DFT results

At the HSE06-D3(BJ)//r²SCAN+rVV10 level, the reaction O-[C4H12NSi]* + HfCp2Cl2 → O-Hf(C5H5)2Cl* + [C4H12NSi]Cl (HfCp2Cl2 = dichlorobis(cyclopentadienyl)hafnium) at a full inhibitor layer of bis(dimethylamino)dimethylsilane (bound by SiMe2(NMe2)2 + H* → SiC4H12N* + C2H7N; 2.1 per nm²) on amorphous SiO2 with 4.1 OH per nm² (1.45 nm² cell) (remark: not checked against measurements; a higher saddle may lie on the way; one patch of a glass that a learned potential made; the slab has a lower form) shows an apparent activation energy relative to the separated reactants of 2.35 eV and an activation barrier from the adsorbed state of 3.31 eV.

According to optB88-vdW//r²SCAN+rVV10, the reaction O-H* + HfCl4 → O-HfCl3* + HCl at a full inhibitor layer of acetic acid (bound by AcOH + OH* → C2H3O2* + H2O; 3.4 per nm²) on W native oxide, modeled as a-WO3 with 4.1 OH/nm² (1.46 nm² surface unit cell) (remark: not checked against measurements; one patch of a glass that a learned potential made) has a ΔE_rxn (separated reactants → adsorbed products) of -0.78 eV and a ΔE_r for non-interacting reactants going to non-interacting products of -0.42 eV.